DFT results

Within r2SCAN+rVV10, the reaction Sn-O + H2O → Sn-OH + H-O of one molecule with one Sn-O bond in ZnSnO3 in the amorphous state (one 2.29 Å bond taken as a low-product site, its attacked Sn bound to 6 O and its leaving O bound to 2 Zn and 2 Sn at 97°, 102° and 133° to the bond) (remark: barely checked against measurements; a learned potential made the glass; other bonds change too; probably about 0.2 eV too low, to judge by coupled cluster on molecules; the search is unsure in glasses with a metal; the attacked bond doesn't fully break) is found to have an energy of the transition state with respect to the separated reactants (free molecule and glass) of 0.99 eV and a reaction barrier measured from the molecule's most stable state beside the bond of 1.59 eV. a free-standing (100) slab of tetragonal (P42/nmc) Hf0.5Zr0.5O2 with 12 cation layers (bare slab with cations ordered in alternating Hf and Zr planes, Miller indices for a 3.6 × 3.6 × 5.2 Å cell) was studied in r2SCAN+rVV10 (remark: not checked against measurements), where its layer-averaged cation Bader charge (cation layer 1 from the surface, mean of top and bottom) equals 2.61 e, its layer-averaged cation Bader charge (cation layer 2 from the surface, mean of top and bottom) equals 2.64 e, its layer-averaged cation Bader charge (cation layer 3 from the surface, mean of top and bottom) equals 2.65 e, its layer-averaged cation Bader charge (cation layer 4 from the surface, mean of top and bottom) equals 2.68 e, its layer-averaged cation Bader charge (cation layer 5 from the surface, mean of top and bottom) equals 2.67 e and its layer-averaged cation Bader charge (cation layer 6 from the surface, mean of top and bottom) equals 2.68 e.